Computed values

formula  space group  system  theory  mean atomic volume [Å3/atom]
BeMgO2  I-42d  -  BEEF-vdW  9
A15 vanadium-gallium  -  (111)-layered antiferromagnetic order  PBEsol  13
In<sub>2</sub>AuCuPd<sub>6</sub>  P-1  (001) biaxial strain, ε = +0.8%  HSE06  16
Nb<sub>2</sub>Hf<sub>3</sub>C<sub>4</sub>  C2/m  -  PET-MAD-S 1.6 (machine-learned potential)  13